Calculated properties

Compound, Case, Functional, Remark, 298 K enthalpy referenced to the isolated reactants [kJ/mol]
an intermediate of the gas-phase ligand exchange TaF5 + BH3 → TaHF4 + BH2F, "singlet, with both the old and the new bonds", ωB97M-V//ωB97X-D3(BJ), not checked against measurements, -56.6
intermediate in the gas-phase oxidative addition of H2 to RhCl3 to give RhH2Cl3, "S = 0, new bonds formed and old bonds not yet broken", PW6B95-D3(BJ)//ωB97X-D3(BJ), not checked against measurements; a ground state's spin is unsure, -23.9
NbF5·CH3CH(CH3)OH adduct preceding gas-phase protolysis to Nb(CH3CH(CH3)O)F4 and HF, calculated as a singlet, ωB97M-V//ωB97X-D3(BJ), not checked against measurements, -102.3
intermediate in the gas-phase exchange of ligands between Ti(CH3)Cl3 and AlH3 to give TiH(CH3)Cl2 and AlH2Cl, "S = 0, new bonds formed and old bonds not yet broken", ωB97M-V//ωB97X-D3(BJ), not checked against measurements, -81.0
the reactant complex of the gas-phase ligand exchange Si(CH3)3(N(CH3)2) + SiH2Cl2 → SiCl(CH3)2(N(CH3)2) + SiH2ClCH3, singlet, r2SCAN-D4//ωB97X-D3(BJ), not checked against measurements, -17.5
product-side complex on the gas-phase ligand-exchange pathway from Ta(CH3)3Cl2 + BH3 to TaH(CH3)2Cl2 + BH2CH3, calculated as a singlet, PW6B95-D3(BJ)//ωB97X-D3(BJ), not checked against measurements, -160.4
reactant complex of the gas-phase reaction Hf(CH3O)(MeCp)2(CH3) + Si(OH)(NH2)3 → Hf(OSi(NH2)3)(CH3O)(MeCp)2 + CH4, singlet; second reactant: a molecular model of a silanol on nitride; surface modeled: silicon nitride, PW6B95-D3(BJ)//ωB97X-D3(BJ), not checked against measurements, -39.8
product complex of the gas-phase silylation Cu(iPr-amd) + SiH4 → Cu(SiH3) + HiPr-amd, "singlet; HiPr-amd: N,N'-diisopropylacetamidine, iPr-amd: N,N'-diisopropylacetamidinate", PBE0-D3(BJ)//ωB97X-D3(BJ), not checked against measurements, -166.5